First-principles data

According to a dielectric-dependent hybrid with spin–orbit coupling, the β-Ga₂O₃/β-Al₁.₂₅In₀.₅Ga₀.₂₅O₃ heterojunction, (010) orientation, at the in-plane lattice constant of β-Al₁.₂₅In₀.₅Ga₀.₂₅O₃ has an electron barrier from the first layer into the second of 0.444 eV, a calculated first layer's gap of 5.00 eV and a calculated second layer's gap of 5.59 eV.

According to HSE06 with spin–orbit coupling, the InₓAl₁₋ₓP (x = 0.3125)/Al₀.₅Ga₀.₅As₀.₇₅P₀.₂₅ heterojunction, (001) orientation, at the in-plane lattice constant of Al₀.₃₇₅Ga₀.₆₂₅P has an electron barrier from the first layer into the second of 0.201 eV, a hole barrier from the first layer into the second of -0.499 eV, a calculated first layer's gap of 2.00 eV and a calculated second layer's gap of 1.70 eV.

According to HSE06 with spin–orbit coupling, Zn0.0625Cd0.9375Se/Hg0.3125Mg0.6875Se on Zn0.5625Cd0.4375Se(001) has an electron barrier from the first layer into the second of 0.265 eV, a hole barrier from the first layer into the second of 0.273 eV, a calculated first layer's gap of 1.34 eV and a calculated second layer's gap of 1.88 eV.

At the HSE06 with spin–orbit coupling level, the ZnₓCd₁₋ₓSe (x = 0.1875)/Hg₀.₁₈₇₅Cd₀.₅Mg₀.₃₁₂₅Se heterojunction, (001) orientation, at the in-plane lattice constant of Zn₀.₁₂₅Cd₀.₈₇₅Se shows an electron barrier from the first layer into the second of 0.0158 eV, a hole barrier from the first layer into the second of 0.0993 eV, a calculated first layer's gap of 1.48 eV and a calculated second layer's gap of 1.59 eV.

According to HSE06 with spin–orbit coupling, the ZnₓCd₁₋ₓSe (x = 0.5)/HgₓCd₁₋ₓS (x = 0.375) heterojunction, (001) orientation, at the in-plane lattice constant of Zn₀.₇₅Cd₀.₂₅Se has an electron barrier from the first layer into the second of -0.708 eV, a hole barrier from the first layer into the second of 0.307 eV, a calculated first layer's gap of 1.73 eV and a calculated second layer's gap of 1.33 eV.

At the a dielectric-dependent hybrid with spin–orbit coupling level, the yttrium scandate/barium titanate heterojunction, (001) orientation, at the in-plane lattice constant of SrTiO₃ (remark: this method failed a lab check: barrier for electrons) shows an electron barrier from the first layer into the second of -3.50 eV.

According to HSE06 with spin–orbit coupling, the zinc oxide/MgₓZn₁₋ₓO (x = 0.375) heterojunction, (101̄0) orientation, at the in-plane lattice constant of GaN has an electron barrier from the first layer into the second of 0.477 eV, a calculated first layer's gap of 2.47 eV and a calculated second layer's gap of 3.33 eV.

At the HSE06 with spin–orbit coupling level, the In₀.₁₈₇₅Al₀.₃₁₂₅Ga₀.₅As/In₀.₅Al₀.₅As₀.₆₂₅Sb₀.₃₇₅ heterojunction, (001) orientation, at the in-plane lattice constant of InP shows an electron barrier from the first layer into the second of 0.233 eV, a hole barrier from the first layer into the second of -0.333 eV, a calculated first layer's gap of 1.14 eV and a calculated second layer's gap of 1.04 eV.

According to HSE06 with spin–orbit coupling, the gallium antimonide/InₓAl₁₋ₓAs (x = 0.75) heterojunction, (001) orientation, at the in-plane lattice constant of InAs has an electron barrier from the first layer into the second of -0.594 eV, a hole barrier from the first layer into the second of 0.657 eV, a calculated first layer's gap of 0.610 eV and a calculated second layer's gap of 0.674 eV.

At the HSE06 with spin–orbit coupling level, the In₀.₃₇₅Ga₀.₆₂₅As₀.₅₆₂₅P₀.₄₃₇₅/InₓGa₁₋ₓP (x = 0.5625) heterojunction, (110) orientation, at the in-plane lattice constant of GaAs shows an electron barrier from the first layer into the second of 0.183 eV, a hole barrier from the first layer into the second of 0.339 eV, a calculated first layer's gap of 1.33 eV and a calculated second layer's gap of 1.85 eV.

At the HSE06 with spin–orbit coupling level, the indium phosphide/InP₁₋ₓSbₓ (x = 0.375) heterojunction, (001) orientation, at the in-plane lattice constant of InAs₀.₆₂₅P₀.₃₇₅ shows an electron barrier from the first layer into the second of -0.0116 eV, a hole barrier from the first layer into the second of -0.613 eV, a calculated first layer's gap of 1.15 eV and a calculated second layer's gap of 0.526 eV.

At the HSE06 with spin–orbit coupling level, the gallium arsenide/In₀.₃₇₅Ga₀.₆₂₅As₀.₃₁₂₅P₀.₆₈₇₅ heterojunction, (001) orientation, at the in-plane lattice constant of GaAs shows an electron barrier from the first layer into the second of 0.0482 eV, a hole barrier from the first layer into the second of 0.258 eV, a calculated first layer's gap of 1.30 eV and a calculated second layer's gap of 1.61 eV.

According to HSE06 with spin–orbit coupling, In0.875Al0.125As0.4375Sb0.5625/In0.3125Ga0.6875Sb on In0.3125Ga0.6875Sb(110) has an electron barrier from the first layer into the second of 0.267 eV, a hole barrier from the first layer into the second of -0.230 eV, a calculated first layer's gap of 0.248 eV and a calculated second layer's gap of 0.285 eV.

According to HSE06 with spin–orbit coupling, the zinc selenide/zinc sulfide heterojunction, (001) orientation, at the in-plane lattice constant of Zn₀.₄₃₇₅Mg₀.₅₆₂₅S has an electron barrier from the first layer into the second of 0.186 eV, a hole barrier from the first layer into the second of 0.638 eV, a calculated first layer's gap of 2.33 eV and a calculated second layer's gap of 3.16 eV.

According to HSE06 with spin–orbit coupling, the aluminum arsenide/InₓAl₁₋ₓAs (x = 0.125) heterojunction, (001) orientation, at the in-plane lattice constant of GaAs has an electron barrier from the first layer into the second of 0.0368 eV, a hole barrier from the first layer into the second of -0.139 eV, a calculated first layer's gap of 1.97 eV and a calculated second layer's gap of 1.87 eV.

At the HSE06 with spin–orbit coupling level, the In₀.₈₇₅Al₀.₁₂₅P₀.₇₅Sb₀.₂₅/indium arsenide heterojunction, (001) orientation, at the in-plane lattice constant of InAs shows an electron barrier from the first layer into the second of -0.553 eV, a hole barrier from the first layer into the second of 0.0519 eV, a calculated first layer's gap of 0.801 eV and a calculated second layer's gap of 0.300 eV.